Calculated properties

With r²SCAN, we obtain for cubic Mn$_{2}$Zr (Fd$\bar{3}$m, cubic) (remark: doubtful) a net magnetization of 1.56 μ_B/atom.

With GGA-PBEsol, we obtain for Fe4CoNi (Pm) (+4.5% shear strain between [100] and [010]) a net magnetization of 2.04 μ_B/atom.

With GGA-PBE, we obtain for tetragonal RhSrBaO$_{4}$ (I4mm, tetragonal) (remark: doubtful) a net magnetization of 0.15 μ_B/atom.

With r²SCAN, we obtain for BaFe2TiO6 (R3) (-1% uniaxial strain along [0001]) a net magnetization of 0.00 μ_B/atom.

With GGA-PBEsol, we obtain for Fe3Co2Ni7 (P-4m2) a net magnetization of 1.32 μ_B/atom.

With HSE, we obtain for beta-MnO$_{2}$ (P4$_{2}$/mnm, tetragonal) ((001) in-plane biaxial strain of +2.4%) a net magnetization of 0.00 μ_B/atom.

With HSE, we obtain for Mg2FeClBr5 (P3m1) a net magnetization of 0.44 μ_B/atom.

With GGA-PBEsol, we obtain for tetragonal Bi$_{4}$MoFeCa$_{2}$ (P$\bar{4}$m2, tetragonal) (3 GPa) a net magnetization of 0.31 μ_B/atom.

With PBE+U, we obtain for rhombohedral Ga$_{2}$Fe$_{15}$Eu$_{2}$C$_{3}$ (R$\bar{3}$m, rhombohedral) a net magnetization of 0.74 μ_B/atom.

With DFT-LDA, we obtain for orthorhombic VTiO$_{4}$ (Cmmm, orthorhombic) a net magnetization of 0.17 μ_B/atom.

Calculations on monoclinic Cr$_{3}$KAs$_{5}$O$_{19}$ (Cm, monoclinic) with PBE+U yield a net magnetization of 0.21 μ_B/atom.

With GGA-PBEsol, we obtain for tetragonal PdFeMn$_{2}$ (P4/mmm, tetragonal) a net magnetization of 1.97 μ_B/atom.